First-principles data

Crystal & Symmetry & System & Functional & Remark & Result \\
\hline
substitutional Pt on the Ta site in amorphous Ta₂N & - & average over sites & RPBE on r²SCAN geometries & not checked against measurements; a learned potential made the glass; sites were chosen for an easy hop of the host's atom & barrier to jump into a neighbouring Ta vacancy 0.51 eV \\
aqueous [SbF2(OH)(H2O)2] & - & distorted square pyramidal, singlet & B3LYP-D4/C-PCM with no outer waters & - & maximum harmonic vibrational wavenumber 3833 cm⁻¹ \\
gas-phase reaction CH2C(NH2)NH2 → CH2C(NH)NH2 + H & - & - & ωB97M(2)//PBE0-D3(BJ) & - & reaction enthalpy at 298 K 362.2 kJ/mol \\
IGZO & P2/m & Os substituting for Ga, Ga and Zn ordered in rows, charge +3, spin 1, about Cs symmetry, nucleus: O with 1 Os at 1.80 Å, 1 Ga at 2.10 Å and 1 Zn at 2.19 Å, 1.8 Å from the atom with the most spin, mean of 2 alike & r²SCAN on HSE06 geometries & in a test radical the isotropic part was over 25% off the all-electron value & Fermi contact hyperfine coupling a_iso of ¹⁷O -11.1 MHz; anisotropic ¹⁷O hyperfine coupling constant b (A∥ = a + 2b) -13.4 MHz \\
Si-decorated Σ3(111)/[11̄0] coherent twin GB in fcc-Rh & - & on Rh sites, solute coverage 1.33 atoms/nm² & r²SCAN + Landauer transport & this method missed its lab check on pure metals' clean boundaries; may not be converged & Δγ_GB (specific resistance change from the clean GB) 0.0872 fΩ m²; RA 0.161 fΩ m²; mean reflection coefficient for electrons 26.3 %; specific Landauer conductance (per unit area) 1.632 ×10¹⁵ S/m² \\
initially bare Si0.5Ge0.5(100), with buckled dimers (p(2×2)), after adsorbing 6.5 Br per nm² & - & removal of one surface atom as SiBr4(g), 1.23 nm² cell & rev-vdW-DF2//r²SCAN+rVV10 & not checked against measurements; an upper bound; one random arrangement of the alloy & energy cost of removal at the easiest site found, with any ligands abstracted from the surface 3.31 eV \\
dissociation of adsorbed CH₃C(C)C into adsorbed CH₂C(C)C and H on Ni(111) & - & - & harmonic transition-state theory on RPBE//rev-vdW-DF2 & - & base-10 logarithm of the forward reaction rate constant in s⁻¹ at 200 °C -2.4; base-10 logarithm of the forward reaction rate constant in s⁻¹ at 300 °C 0.3; base-10 logarithm of the forward reaction rate constant in s⁻¹ at 400 °C 2.1; log10 of the reverse rate constant in s⁻¹ at 300 °C, per site at unit coverages 5.4 \\
aluminum nitride & - & Si in an interstitial position, at the energy minimum of the migration path & DFT-HSE06 & a rival form or path lies close; not checked against measurements & relaxation volume ΔV_rel of the 0 charge state 22.1 Å^3 \\
CuAu-I ordered In₀.₅Ga₀.₅As & - & Cl hopping between interstitial positions, an ordered alloy, path: the lowest for long-range travel within one plane, charge +1 & DFT-r2SCAN & a rival form or path lies close; not checked against measurements & activation volume for migration (positive when the barrier increases with pressure) 2.5 Å^3; ∂E_m/∂ε_biax in the (001) plane, tensile strain positive -53 meV/%; smallest (signed) strain coefficient of the migration barrier over all orientations, uniaxial tension along tetragonal [100] -85 meV/%; max. dE_m/dε over orientations (uniaxial stress ∥ [100], tetragonal cell, tensile ε > 0) 33 meV/% \\
Ge-doped tetragonal ZrO₂ (P42/nmc) with 3.12% of the cation sites substituted & - & relaxed lattice parameters and positions (zero stress), one Zr₃₁GeO₆₄ SQS, no configurational averaging & DFT-HSE06 & not checked against measurements & pseudocubic short-axis length 5.070 Å; second-longest pseudocubic lattice parameter 5.070 Å; long-axis lattice parameter of the pseudocubic cell 5.197 Å \\
gas-phase reaction Y(iPr)3 → Y(iPr)2 + iPr & - & - & ωB97M-V//PBE0-D3(BJ) & not checked against measurements & bond-breaking enthalpy at 298 K 256.3 kJ/mol; Gibbs free energy change of the reaction at 298 K and 1 bar 203 kJ/mol; Gibbs free energy change of the reaction at 500 K and 1 bar 164 kJ/mol; Gibbs free energy change of the reaction at 700 K and 1 bar 126 kJ/mol \\
clean TiN(100) & - & surface Ti atom (bonded to 5 N, and to Cl of the adsorbate; 0.1 Å below the adsorbate-free surface's top heavy atom; one of 2 alike) beside intact adsorbed SiH2Cl2, surface coverage 0.86 nm⁻² & r²SCAN ΔSCF on r²SCAN+rVV10 geometries & its lab check passed, but had no case like this; at best metastable, as a reacted form is lower & Ti 2p3/2 CLS relative to the substrate component -0.01 eV; initial-state contribution to the substrate-referenced titanium 2p3/2 binding-energy shift 0.07 eV; final-state contribution to the Ti 2p3/2 core-level shift relative to the substrate peak -0.08 eV \\
silicon & - & substitutional vanadium, charge 0, spin 1/2, about D2d symmetry, nucleus: V with 4 Si at 2.45 to 2.46 Å, part of the defect and with the most spin & DFT-HSE06 & not checked against measurements; the ground state is unsure; sensitive to the k-mesh & C_Q(⁵¹V) -5.10 MHz; η 0.00 \\
dissociative (e,2e) reaction of gas-phase AuCl₃ leading to neutral AuCl₂ and the Cl⁺ ion & - & - & B2GP-PLYP-D3(BJ)//ωB97X-D3(BJ) & not checked against measurements & thermodynamic energy threshold E_thr at 0 K 14.17 eV \\
aqueous equilibrium [GaCl4]⁻ + Cl⁻ ⇌ [GaCl5]²⁻ & - & - & ωB97M-V/SMD//B3LYP-D4 with 12 explicit outer waters & this method missed its lab check; the method's mean absolute error on like measurements is 1.8 log units; a species often fell apart among outer waters & lg K for complex formation at 25 °C -5.4; standard Gibbs energy of reaction (Δ_rG°) at 25 °C 30.6 kJ/mol \\
gaseous Ru(MeCp) & - & name: (methylcyclopentadienyl)ruthenium & ωB97M-V without VV10//ωB97X-D3(BJ) & not checked against measurements & orientationally averaged static electronic polarizability 15.6 Å^3 \\
amorphous In-Ga-Zn-O (In:Ga:Zn = 1:2:1) & - & O atom (neighbours Zn at 2.06 Å (which has 4 O), Zn at 2.06 Å (4 O), In at 2.17 Å (5 O), In at 2.19 Å (5 O); 2.94 Å from the defect) at an O vacancy holding one H (charge 0; as H on metal; the missing O was bonded to 3 In and 1 Ga; nearest metals Ga at 2.2 Å, In at 2.4 Å, In at 2.5 Å, In at 2.6 Å and Zn at 3.1 Å) & DFT-r2SCAN & a learned potential made the glass; it may ionize in a larger cell; this form is never the stable one in HSE06 & local s spin magnetization inside the PAW sphere 0.011 electrons; on-site p spin magnetisation within the PAW radius 0.074 electrons \\
surface reaction CH₂CHCHCH₂(ads) + O(ads) → CH₂CHCCH₂(ads) + OH(ads) on Ir(211) & - & - & RPBE//rev-vdW-DF2 & - & E_TS − E_IS, with the reactants adsorbed separately as the initial state 2.19 eV \\
molybdenum & Im3̄m & brittle cleavage parallel to the (310) crystallographic plane, bulk interplanar distance at the cut d = 1.00 Å & DFT-r2SCAN & r2SCAN probably overstates the clean faces' magnetism & decohesion stress at 0.15 Å opening without atomic relaxation 21.1 GPa; decohesion stress at 0.3 Å opening without atomic relaxation 33.4 GPa; decohesion stress at 0.45 Å opening without atomic relaxation 39.4 GPa; decohesion stress at 0.6 Å opening without atomic relaxation 41.2 GPa; decohesion stress at 0.8 Å opening without atomic relaxation 39.8 GPa; decohesion stress at 1.05 Å opening without atomic relaxation 35.1 GPa \\
F adsorbed on clean Ru(0001), coverage 4.0 nm⁻² & - & 0.76 nm² surface cell & RPBE//r²SCAN+rVV10 & r2SCAN+rVV10 missed its lab check on level shifts & work function 5.33 eV; ΔΦ relative to the unmodified surface 0.53 eV \\
Zn₂SiO₄ (amorphous) & - & reaction Si-O + H2O → Si-OH + H-O of one molecule with one Si-O bond, at one 1.62 Å bond picked as typical, with the attacked Si bonded to 4 O, and the leaving O to 1 Si and 2 Zn at angles of 120° and 141° to the bond, in the product & r²SCAN+rVV10 & a learned potential made the glass; other bonds change too; the attacked bond doesn't fully break & net atomic charge on the attacked Si (Bader) 3.26 e; Bader charge on the leaving O atom -1.49 e; q_Bader(O of the molecule) -1.36 e; Bader charge on the transferred H atom 0.68 e \\
B₂H₆ adsorbate on a bare m-HfO₂(1̄11) slab & - & molecularly adsorbed at 0.76 per nm² & RPBE-D3//r²SCAN+rVV10 & not checked against measurements; at best metastable, as a reacted form is lower in r2SCAN+rVV10 & energy of adsorption, negative when adsorption is favorable -0.49 eV \\
wurtzite Al0.75Sc0.25N with C on 4.17% of the anion sites and O on 4.17% of the anion sites & - & stress-free, one quasi-random Al36Sc12C2N44O2 cell & r²SCAN+rVV10 & - & static dielectric tensor component ε_11 = ε_22 at constant strain (3 ∥ c) 9.12; static dielectric constant parallel to c at constant strain, ε_∥^S 14.07 \\
amorphous In-Ga-Zn-O (In:Ga:Zn = 1:1:2) & - & Zn atom (bonded to 4 O; to 5 O without the defect; 1.60 Å from the defect) at an O vacancy (charge 0; the missing O was bonded to 1 Ga and 2 Zn; nearest metals Ga at 1.5 Å, Zn at 1.6 Å, Zn at 1.7 Å, Zn at 3.2 Å and Ga at 3.3 Å) & DFT-r2SCAN & such values missed their lab check; a learned potential made the glass & C_Q (e²qQ/h) of ⁶⁷Zn 21.1 MHz; quadrupole asymmetry parameter η 0.65 \\
BaNiSn₃ & I4mm & geometry optimized at the r²SCAN level & PBEsol + Boltzmann transport with a constant mean free path & the same calculation in r2SCAN missed its lab check & 295 K Hall concentration (unsigned, from the mean Hall coefficient) 3.23 ×10²² cm⁻³; Hall mobility at 295 K divided by the mean free path in nm 0.992 cm²/(V s) \\
H₂O on H-terminated 4H-SiC(0001), all top-layer Si dangling bonds capped by H & - & molecularly adsorbed at 1.02 per nm² & r²SCAN+rVV10 & - & E_def(surface) 0.00 eV; E_def(adsorbate) 0.00 eV; interaction energy between the distorted adsorbate and distorted surface -0.10 eV; nonlocal correlation contribution to the adsorption energy (dispersion) -0.06 eV; change in vibrational zero-point energy (ZPE) due to adsorption 0.02 eV; highest harmonic ν̃ of the adsorbate 3884 cm⁻¹ \\
polar orthorhombic (Pca21) HfO2 with La on 6.25% of the cation sites, Al on 6.25% of the cation sites and compensating vacancies on 3.12% of the O sites & - & stress-free, one quasi-random Hf28La2Al2O62 cell, lowest unconstrained path found for polarization reversal in 32 formula units & DFT (LDA) & not checked against measurements; the polar phase is strongly distorted; the path passes a structure below both polar states & energy barrier for polarization reversal 13.4 meV per formula unit \\
solid copper & Fm-3m & etch reaction Cu(s) + Htfac(g) → Cu(tfac)(g) + 0.5 H2(g) (tfac = trifluoroacetylacetonate) & r²SCAN+rVV10 & - & overall reaction energy, normalized per atom removed 2.47 eV \\
gas-phase dissociative electron attachment e⁻ + Nb(NtBu)H3 → Nb(NtBu)H2 + H⁻ & - & - & PBE0-D3(BJ)//ωB97X-D3(BJ) & not checked against measurements & thermodynamic energy threshold E_thr at 0 K 2.33 eV \\
gaseous OsI4 & - & name: osmium tetraiodide & binary-encounter-Bethe (BEB) theory on Hartree-Fock orbitals with an ωB97M-V threshold & not checked against measurements; Hartree-Fock's electronic state may differ from DFT's & maximum of the total ionization cross section σ_ion(E) for electron collisions 25.3 Å²; position of the maximum in the electron ionisation cross-section 57 eV \\
He + Kr system (two neutral atoms in free space) & - & state: lowest found, energy reference: free atoms & scalar-relativistic CCSD(T) & the same calculation in r2SCAN missed its lab check on noble gases' repulsion below 80 eV & E_int at R = 2.4 Å 0.209 eV; E_int at R = 2.6 Å 0.090 eV; E_int at R = 2.8 Å 0.035 eV; E_int at R = 3 Å 0.010 eV \\
Pt₉Cu₃B₅ & P6̄2m & geometry optimized at the r²SCAN level & DFT-HSE06 & - & specific Sharvin conductance, (0001) plane 0.498 ×10¹⁵ S/m²; specific Sharvin conductance, (101̄0) plane 0.162 ×10¹⁵ S/m²; specific Sharvin conductance, (112̄0) plane 0.160 ×10¹⁵ S/m²; specific Sharvin conductance, (101̄1) plane 0.467 ×10¹⁵ S/m² \\